Calculated properties

Within the RPA on the bulk modulus (on r2SCAN's orbitals), SrCaSn [Pnma] is found to have a RPA bulk modulus of 34 GPa.
Sc$_{2}$VTe$_{5}$ [C2/m] was studied in r2SCAN+rVV10, where its volume equals 28.7 Å³ per atom.
Cu3Fe8AlO16 [P-4m2] was studied in r2SCAN+U, where its density equals 5.12 g/cm^3 and its decomposition energy (negative if stable) equals 95 meV per atom.
Within r2SCAN, AcAgO$_{2}$ [R$\bar{3}$m] is found to have a shear modulus of 21 GPa and a modulus of elasticity of 58 GPa.
Within r2SCAN, Fe$_{3}$Co$_{3}$Zn$_{2}$ [R$\bar{3}$m] is found to have a largest local moment of 2.99 Bohr magnetons, a saturation magnetisation μ_0M_s of 1.67 T, an absolute DOS spin polarization at E$_{F}$ of 45 % and an energy of the lowest non-ferromagnetic order relative to the ferromagnetic state of 142.6 meV per magnetic atom.
La3GaP4 [P3m1] was studied in r2SCAN+rVV10, where its density equals 4.89 g/cm^3, its decomposition energy (negative if stable) equals 71 meV per atom, its E$_{coh}$ equals 5.16 eV atom⁻¹ and its DOS at E$_{F}$ equals 0.09 per eV per atom.
Within r2SCAN, HfGe$_{3}$ [Imma] is found to have a density of 8.66 g/cm^3, a decomposition energy (negative if stable) of 47 meV per atom, an E$_{coh}$ of 4.81 eV atom⁻¹ and a DOS at E$_{F}$ of 0.20 per eV per atom.
Within r2SCAN+rVV10, SnSe$_{7}$ [P$\bar{1}$] is found to have a density of 5.11 g/cm^3, a decomposition energy (negative if stable) of 66 meV per atom and an E$_{coh}$ of 2.90 eV atom⁻¹.
Mn$_{4}$Zn$_{5}$Ga [P4/m] was studied in r2SCAN, where its magnetic moment equals 0.00 Bohr magnetons per atom.
Within r2SCAN, Co$_{2}$Pd$_{3}$Be$_{4}$ [I4/mmm] is found to have a volume of 10.6 Å³ per atom.
NbInSn [P4/nmm] was studied in r2SCAN, where its magnetic moment equals 0.00 Bohr magnetons per atom.
AlSnAsO$_{4}$ [P1] was studied in r2SCAN+rVV10, where its magnetic moment equals 0.00 Bohr magnetons per atom.